First-principles data

1. amorphous indium-zinc oxide (1:3 In:Zn), O atom (bonded to 2 In and 2 Zn; 3.27 Å from the defect) at an O vacancy with one H 4.1 Å away (charge -1; as H on metal; the missing O was bonded to 1 In and 3 Zn; the metals nearest to the vacant site are In at 1.4 Å, Zn at 1.8 Å, Zn at 2.1 Å, Zn at 2.7 Å and Zn at 3.3 Å): LAK on r²SCAN geometries (remark: such values missed their lab check; a learned potential made the glass; it may ionize in a larger cell; metals trap two of the electrons, and in HSE06 such forms are almost never as stable as charge +1) quadrupole coupling C_Q of ¹⁷O 2.59 MHz